{"formula": "La2Sc2Si2B", "sg": "I4/mmm", "xc": "r2SCAN meta-GGA", "magnetic moment [μB per atom]": 0.00}
{"formula": "Ba7SrBi4Rh3IrO20", "sg": "P1", "xc": "HSE06 hybrid DFT", "calculated minimum direct band gap [eV]": 1.23, "calculated E_gap with SO coupling [eV]": 0.81}
{"formula": "Pb2Bi25ThAsSe27", "sg": "Cm", "xc": "r2SCAN+rVV10", "mean atomic volume [Å^3/atom]": 30.0}
{"formula": "CaF2", "sg": "P42/mnm", "case": "(110) face", "xc": "r2SCAN meta-GGA", "ionization potential [eV]": 8.54, "expt.": "CaF2 (Fm-3m): ionisation energy = 11.96 eV (printed as work function, Fermi energy plus half the gap)"}
{"formula": "MgSnSe2", "sg": "Pnma", "xc": "r2SCAN+rVV10", "heat of formation [eV per atom]": -0.92}
{"formula": "Li3In5O9", "sg": "Cm", "xc": "r2SCAN meta-GGA", "modulus of rigidity (G) [GPa]": 50, "Young's modulus E [GPa]": 131}
{"formula": "AgSbO3", "sg": "R-3c", "xc": "r2SCAN meta-GGA", "heat of formation [eV per atom]": -1.06}
{"formula": "Bi2Mn(TeO6)(SeO4)2", "sg": "P-31c", "case": "(0001) face", "xc": "r2SCAN+rVV10", "CBM depth below vacuum (semi-local functional) [eV]": 7.38}
{"formula": "CoNi2B3", "sg": "Cmcm", "case": "(131) face", "xc": "r2SCAN meta-GGA", "ΔE_ads of undissociated NH3 at the r²SCAN level [eV]": -1.06}
{"formula": "stannite Cu2CdSiTe4", "xc": "DD-r2SCANH with spin-orbit coupling", "calculated band-gap energy [eV]": 1.05}
{"formula": "half-Heusler MgPtSn", "case": "(110) face", "xc": "r2SCAN meta-GGA", "γ_surf [J/m2]": 1.04}
{"formula": "KCuZrTeSe2", "sg": "Pnma", "xc": "r2SCAN meta-GGA", "mass density [g cm⁻³]": 4.94, "ΔE vs. competing phases [meV per atom]": 8, "E_coh [eV per atom]": 4.16}